compound  case  functional  remark  ⁷¹Ga C_Q [MHz]  quadrupole asymmetry parameter η
amorphous InGaZnO4  Ga atom (bonded to 4 O; 3.39 Å from the defect) at an O vacancy (charge +2; the missing O was bonded to 1 Ga and 2 Zn; nearest metals Zn at 1.9 Å, Ga at 2.1 Å, Zn at 2.6 Å, Zn at 2.8 Å and Zn at 3.3 Å)  r²SCAN  such values missed their lab check; a learned potential made the glass; the sign means little, as η is near 1  -28.7  0.91